DFT results

DFT (r2SCAN) gives TaAu in P4/mmm, no. 123 a ΔH_f of -0.04 eV per atom.
hybrid DFT (HSE06) gives SrGaO(BO3) in Pnma, no. 62 a ΔH_f of -2.54 eV per atom.
DFT (r2SCAN) gives Gd3Al in Pm-3m, no. 221 a ΔH_f of -0.22 eV per atom.
r²SCAN+rVV10 predicts that Mg2Rh in I4/mmm, no. 139 has a ΔH_f of -0.40 eV per atom.
DFT (r2SCAN) gives SmFe4Al8 in I4/mmm, no. 139 a ΔH_f of -0.37 eV per atom.
DFT (r2SCAN) gives Co3Ga2 in R-3m, no. 166 a ΔH_f of -0.08 eV per atom.
DFT (r2SCAN) gives NiO in P42/mmc (no spin) a ΔH_f of -1.07 eV per atom. In experiments on NiO (Fm-3m), the formation enthalpy is -244 kJ/mol (298 K).
DFT (r2SCAN) predicts that Sc3Rh5B2 in P4/mbm, no. 127 has a ΔH_f of -0.94 eV per atom.
DFT (r2SCAN) gives Li4As2O7 in P-1, no. 2 a ΔH_f of -1.94 eV per atom.
DFT (r2SCAN) predicts that Dy4Fe2N7 in C2/m, no. 12 has a ΔH_f of -1.15 eV per atom.
r²SCAN+rVV10 gives Mg4HgSe5 in I-4m2, no. 119 a ΔH_f of -1.20 eV per atom.
DFT (r2SCAN) predicts that Rh2Zn3Sn2 in P63/mmc has a ΔH_f of -0.30 eV per atom.